DFT results

We ran r2SCAN meta-GGA on ErPtZn in No. 62 and found that its electrons per atom (filled shells, Er 5d) is 2.3, its band centre from the Fermi level (filled shells, Er 5d) is -2.95 eV, its electrons per atom (filled shells, Pt 5d) is 9.1, its band centre from the Fermi level (filled shells, Pt 5d) is -3.68 eV, its electrons per atom (filled shells, Zn 3d) is 10 and its band centre from the Fermi level (filled shells, Zn 3d) is -7.38 eV.